Crystal  Space group  Functional  Remark  ΔHf [eV per atom]
Ca4TeO3  Pm-3m  HSE06  -  -2.0
InCu6Cd  P-6m2  LDA  -  0.0
Al4As3Bi  P-43m  r2SCAN  -  -0.4
Ir4Nb  I4/m  MS1  -  -0.4
CdAl4As4Te  R3m  SCAN  doubtful: it includes the strain energy of another functional's geometry  -0.5
RhNiZn2  P4/mmm  RPA@r2SCAN  -  -0.4
Mo2PbSrO8  I-4  LDA  doubtful: it includes the strain energy of another functional's geometry  -2.5
SrTaN2  R-3m  r2SCAN  -  -1.2